Simulation summary

ZnCdS₂ [No. 115] | PBE | atomic volume: 23 Å³/atom
Pb2ZnO3 [P4mm] | rev-vdW-DF2 | a-axis lattice constant: 4.006 Å
zinc-blende BiGa, (1 1 0) slab, 17.9 Å film | PBEsol | specific surface energy: 0.4 J m⁻²
GeSi₂C₂Sn [No. 119], (1 0 0) slab, 3.5 Å film | WC | computed Eg^dir: 0.391 eV
Ni₂CaSi₂ [No. 139], (1 0 0) slab, 5.9 Å film | PBEsol | mean nearest-neighbour (NN) spacing: 2.376 Å | film thickness measured between the outermost atomic centers: 4.112 Å | shortest interatomic distance: 2.189 Å
AuBr [No. 138], free-standing 2D crystal, 2 layers | PBE+D3 | ionization energy: 5.0 eV
NiSePS2 [C2], sheet, 1 layer | PBE+D3(BJ) | formation energy per atom: -0.2 eV atom⁻¹
SnPbO₂ [No. 119], free-standing 2D crystal, 1 layer | rVV10 | mean nearest-neighbour (NN) spacing: 2.275 Å | out-of-plane distance between the outermost atoms: 2.506 Å | a-axis lattice constant: 7.873 Å